Calculations on the reaction O-H* + Ru(C6H6)(chd) → O-Ru(C6H6)(chd·H)* (Ru(C6H6)(chd) = (benzene)(1,3-cyclohexadiene)ruthenium) on methylated amorphous SiO2 as a model for SiOCH, with 2.8 Si–CH3 nm⁻² and 1.4 OH nm⁻² (surface cell area 1.45 nm²) with r²SCAN+rVV10 (remark: one patch of a glass that a learned potential made; the slab may have a lower form) yield a bond distance of the new H-C bond in the final state of 1.09 Å and a bond distance of the new Ru-O bond in the final state of 2.11 Å.
Calculations on the reaction N-H* + BuCCH → N-(BuCCH·H)* (BuCCH = 1-hexyne) on non-crystalline Si3N4 with 4.3 surface NH2 and 4.3 surface NH per square nanometer (surface cell area 1.16 nm²) with r²SCAN+rVV10 (remark: its edge-sharing tetrahedra may be unusually reactive; one patch of a glass that a learned potential made; the slab has a lower form) yield a bond distance of the new H-C bond in the final state of 1.08 Å and a bond distance of the new C-N bond in the final state of 1.39 Å.
With r²SCAN+rVV10, we obtain for the reaction O-H* + Ru(tmm)(CO)3 → O-Ru(CO)3(tmm·H)* (Ru(tmm)(CO)3 = tricarbonyl(trimethylenemethane)ruthenium) on amorphous Ta2O5 film surface with an areal OH density of 4.7/nm² (surface cell area 1.27 nm²) (remark: one patch of a glass that a learned potential made; the slab has a lower form) a bond distance of the new H-C bond in the final state of 1.09 Å and a bond distance of the new Ru-O bond in the final state of 2.18 Å.
Calculations on the reaction C2H5* → H* + C2H4(g) (β-hydride elimination; the group's β H atom goes to the C atom that bore the alkyl) at two neighbouring top atoms (C-C2H5 and C-H) on otherwise hydrogen-covered 4H-SiC(000-1) (0.98 nm² supercell) with r²SCAN+rVV10 yield a product-state bond length of the newly formed H–C bond of 1.10 Å.
With r²SCAN+rVV10, we obtain for the reaction O-H* + Ru(C6H6)(chd) → O-Ru(chd)(C6H6·H)* (Ru(C6H6)(chd) = (benzene)(1,3-cyclohexadiene)ruthenium) on Cu native-oxide surrogate, Cu2O(100) with 5.6 bridging OH per square nanometer (surface cell area 1.43 nm²) a bond distance of the new H-C bond in the final state of 1.09 Å and a bond distance of the new Ru-O bond in the final state of 2.15 Å.